First-principles data

Formula  Theory  Remark  Migration barrier of the pair of substitutional Zr and a vacancy on Ir sites [eV]
bulk diffusion of Zr in Ir  DFT (r2SCAN)  this method missed its lab check  2.61